DFT results

GeWF6 in #148 was studied in r2SCAN+U, where its electron density of states mass equals 22 m_e, its effective density of conduction states at 300 K equals 2.6e+21 per cm³, its distance to the next conduction band of its spin equals 0.99 eV, its hole mass equals 8.9 m_e, its hole density of states mass equals 10 m_e and its effective density of valence states at 300 K equals 8.4e+20 per cm³. chalcopyrite LiGaTe2 was studied in r2SCAN+rVV10, where its electron density of states mass equals 1.0 m_e, its effective density of conduction states at 300 K equals 2.6e+19 per cm³, its distance to the next conduction band equals 0.00 eV, its hole mass equals 0.57 m_e, its hole density of states mass equals 0.55 m_e and its effective density of valence states at 300 K equals 1e+19 per cm³. Within r²SCAN, Bi2MgRuO6 in #14 is found to have an electron density of states mass of 11 m_e, an effective density of conduction states at 300 K of 8.6e+20 per cm³, a distance to the next conduction band of its spin of 0.00 eV, a hole mass of 11 m_e, a hole density of states mass of 16 m_e and an effective density of valence states at 300 K of 1.6e+21 per cm³. Within r2SCAN+rVV10, Cr2Te2Se in #166 is found to have an electron density of states mass of 3.6 m_e, an effective density of conduction states at 300 K of 1.7e+20 per cm³, a distance to the next conduction band of its spin of 0.26 eV, a hole mass of 0.56 m_e, a hole density of states mass of 1.7 m_e and an effective density of valence states at 300 K of 5.8e+19 per cm³.